First-principles data

* oxygen vacancy near the a-SiO<sub>2</sub>/a-InGaZnO<sub>4</sub> interface (model 2), 1.2 Å into the amorphous InGaZnO4 from interface 1, total charge 0, reaction: the O vacancy + H2 → 2 H on its cations: RPBE (remark: one path at one site in one model; the products have a lower arrangement; not checked against measurements) activation energy for the reverse reaction, E<sub>a</sub>,r 0.46 eV, reaction energy (negative = exothermic) 0.56 eV
* Si(111) terminated with one F per outermost Si atom, etch step (*Si)3SiF + CF3(g) → (*Si)2SiF(CF3) + *Si• (CF3• breaking the Si-Si back bond), A = 1.15 nm² per surface cell: RPBE//r2SCAN+rVV10 (remark: r2SCAN+rVV10 missed its lab check on barriers; its electronic state is in doubt; semilocal DFT tends to lower or remove radicals' barriers) reverse barrier height referenced to an intermediate 0.81 eV
* bare amorphous InGaZnO4, etch step *In + *OH + HBr(g) → *In-Br + H2O(g) (HBr turning OH into H2O, with its Br going to In; once the site has reacted with 1 HBr), 1.16 nm² cell: rev-vdW-DF2//r2SCAN+rVV10 (remark: not checked against measurements; one patch of a glass that a learned potential made; other bonds change too; the reference surface relaxed to a lower form) backward barrier from the adsorbed product state 1.24 eV, overall activation barrier including product desorption (maximum energy increase from any state to a subsequent one) 1.18 eV
* Ge dangling bond back-bonded to three Ge atoms near the GeO<sub>2</sub>/Ge(001) interface, 0.9 Å into the Ge from interface 1, total charge +1, reaction: Ge-H + H in a bond of the channel → bare Ge + H2: r2SCAN (remark: one path at one site in one model; an end point may not be fully relaxed; more than one step, with one saddle converged; the path dips below its end; a lower spin state wasn't relaxed; not checked against measurements) activation energy for the reverse reaction, E<sub>a</sub>,r 0.91 eV